* α-cristobalite SiO2(101) with a single-silanol density of 4.9 nm⁻², band of the rock of CH3 bonded to Si (mixed with the antisymmetric Si-C stretch of CH3 bonded to Si; the 2nd highest in wavenumber of 3 such; 2 modes per cell) at the reacting site before the step O-SiMe3* + ZrCl4 → O-ZrCl3* + SiMe3Cl (earlier: SiMe3(NMe2) binds at O-H and loses NMe2 as HNMe2), cell area 1.6 nm²: PBEsol (remark: not checked against measurements; rough, from few k-points) absolute IR intensity A per cell (E ∥ surface, both directions summed) 86 km/mol
* amorphous InGaZnO4 surface carrying 6.9 × 10¹⁴ OH/cm², band of the bend of OH bonded to Si (one mode per cell) at the reacting site after the step O-Si(SiCl3)Cl2* + H2O → O-Si(SiCl3)Cl(OH)* + HCl (earlier: Si2Cl6 binds at O-H and loses Cl as HCl; SiCl3 = trichlorosilyl), cell area 1.2 nm²: PBEsol (remark: not checked against measurements; one small patch, and a learned potential made the glass; another conformer than in r2SCAN+rVV10; the product may have lower forms) I_IR per cell (E ⊥ surface) 31 km/mol